Calculated properties

amorphous indium gallium oxide with an atomic In:Ga ratio of 3:1, O atom (of a hydroxyl; neighbours In at 2.24 Å (which has 6 O), In at 2.28 Å (5 O), In at 2.33 Å (6 O); H at 1.004 Å; 1.0 Å from the defect) at interstitial H (charge +1; as a hydroxyl; nearest metals In at 2.6 Å, In at 2.6 Å, In at 2.6 Å, In at 2.8 Å and In at 3.2 Å) by r2SCAN with a full core hole (remark: such values missed their lab check; a learned potential made the glass; includes a lasting rearrangement of the glass) => ΔE_onset (O K-edge XAS, relative to the same atom without the defect) 1.52 eV, O K-edge XAS centroid shift vs. the same atom in the defect-free structure 1.07 eV
gas-phase dissociative electron attachment e⁻ + NbCl4(OSiMe3) → NbCl3(OSiMe3) + Cl⁻ by PBE0-D3(BJ)//ωB97X-D3(BJ) (remark: not checked against measurements) => thermochemical threshold at 0 K -0.31 eV
gaseous Nb(OMe)2, name: dimethoxoniobium by G0W0@ωB97X-D3(BJ)//ωB97X-D3(BJ) (remark: not checked against measurements) => IE of occupied level 7, numbered from the top with degenerate levels merged 16.2 eV, IE of occupied level 8, numbered from the top with degenerate levels merged 21.7 eV, IE of occupied level 9, numbered from the top with degenerate levels merged 22.2 eV, IE of occupied level 10, numbered from the top with degenerate levels merged 29.7 eV, IE of occupied level 11, numbered from the top with degenerate levels merged 30.4 eV, IE of occupied level 12, numbered from the top with degenerate levels merged 38.4 eV
interstitial H in amorphous In-Sn-Zn oxide (In:Sn:Zn = 4:1:1), charge -1, as a hydroxyl whose O is bonded to Zn at 2.01 Å, In at 2.17 Å, In at 2.63 Å, with the next O 1.88 Å from H by r2SCAN (remark: a learned potential made the glass; this method's wavenumbers just missed their lab check) => harmonic O-H stretching frequency 3603 cm⁻¹, O–H distance 0.970 angstrom, Bader net charge on hydrogen 0.57 e
h-BN [P63/mmc], B on N's site, net spin 1 μB at charge -1 and 0 μB at charge -2 by DD-r2SCAN (remark: one vibration describes it poorly; such values missed their lab check) => electron–phonon coupling strength (Huang–Rhys factor) in charge state -1, from the geometry of charge state -2 31, effective phonon energy ħΩ in charge state -1, along the -1/-2 configuration coordinate 39 meV, electron–phonon coupling strength (Huang–Rhys factor) in charge state -2, from the geometry of charge state -1 13, effective phonon energy ħΩ in charge state -2, along the -1/-2 configuration coordinate 62 meV, emission FWHM at 0 K for hole capture in charge state -2 0.57 eV
wurtzite GaN [P63mc], Li_Ga–Zn_Ga complex, net spin 2 μB at charge +1 and 1 μB at charge 0 by HSE06 (remark: such energies were too low in their lab check) => E_em^vert (e⁻ capture, initial q = +1) 1.60 eV, E_opt (vertical), hole photoionization to the valence band from charge +1 1.61 eV
H-free a-SiO_xC_y with 9 at.% C (cell composition Si42C10O64), reaction Si-C + CH3OH → Si-OCH3 + H-C of one molecule with one Si-C bond, at one 1.95 Å bond picked as typical, with the attacked Si bonded to 2 O and 2 C, and the leaving C to 4 Si at angles of 96°, 103° and 127° to the bond by rev-vdW-DF2 on r2SCAN+rVV10 geometries (remark: the same calculation in r2SCAN+rVV10 missed its lab check on reaction energies; the glass is a bond-switching model) => E(product) − E(empty glass) − E(free molecule) 1.01 eV
wurtzite AlN [P63mc], B_Al–Si_Al complex, charge -1 by r2SCAN => Bader partial charge q on one aluminum atom lying 4.1 Å from the defect center 2.38 e, Bader partial charge q on one nitrogen atom lying 4.2 Å from the defect center -2.40 e, Bader partial charge q on one nitrogen atom lying 4.7 Å from the defect center -2.40 e, Bader partial charge q on one nitrogen atom lying 4.8 Å from the defect center -2.41 e